Calculated properties

| Formula | Symmetry | Functional | Result |
|---|---|---|---|
| VCuGa2 | #123 | PET-OMat-S (machine-learned potential) | volume 14 Å³ per atom |
| CoV2S6 | #12 | vdW-DF2 | density of states within about 0.2 eV of the Fermi level 0.737 states/eV per atom |